Computed values

1. triclinic Mn₂CuLiO₄ [P1̄], under biaxial strain of -3.6% in the (001) plane: PBE (remark: doubtful: the cells may differ in a second way, such as a distortion that only some of them made, so their differences needn't come from the stated change) longest distance from Cu to its first shell of neighbours 1.834 Å, strain normal to the (001) plane 0.232 %
2. monoclinic Sn₂Cu₂AgPd₃ [Pm], under biaxial strain of -0.8% in the (001) plane: PBE longest distance from Cu to its first shell of neighbours 3.165 Å, strain normal to the (001) plane 1.013 %
3. orthorhombic Al₁₂CuIr₃ [Pmm2], at 2.5 gigapascals: r²SCAN longest distance from Cu to its first shell of neighbours 2.852 Å, change in volume -1.647 %
4. spinel TiCrCuS₄ [Imma]: r²SCAN longest distance from Cu to its first shell of neighbours 2.257 Å
5. orthorhombic Al₄CuAu [Cccm], -2.4% axial strain in the [100] direction: PBEsol longest distance from Cu to its first shell of neighbours 2.654 Å, mean transverse strain 0.579 %
6. orthorhombic FeCu₂SiTe₄ [Fmm2], under biaxial strain of -0.8% in the (001) plane: PBEsol longest distance from Cu to its first shell of neighbours 2.526 Å, strain normal to the (001) plane 0.965 %
7. CuCo2InO4 [C2/m], +1% biaxial strain in the (001) plane: PBEsol longest distance from Cu to its first shell of neighbours 2.072 Å, strain normal to the (001) plane -0.897 %
8. orthorhombic Bi₂Cu₂AgNi₃ [Pmm2], -0.8% axial strain in the [010] direction: PBE longest distance from Cu to its first shell of neighbours 2.916 Å, mean transverse strain 0.340 %
9. monoclinic Cu₃Ni₂ [C2/m], under biaxial strain of +2% in the (001) plane: PBE longest distance from Cu to its first shell of neighbours 2.592 Å, strain normal to the (001) plane -2.162 %
10. orthorhombic SnCu₆Si [Pmm2], +1.2% axial strain in the [010] direction: PBEsol longest distance from Cu to its first shell of neighbours 3.039 Å, mean transverse strain -0.422 %
11. triclinic WCuO₄ [P1̄], under biaxial strain of +1.5% in the (010) plane: PBE longest distance from Cu to its first shell of neighbours 2.028 Å, strain normal to the (010) plane -0.924 %
12. Ni3Cu3Sn2 [Pmm2], +1% biaxial strain in the (001) plane: PBE longest distance from Cu to its first shell of neighbours 2.848 Å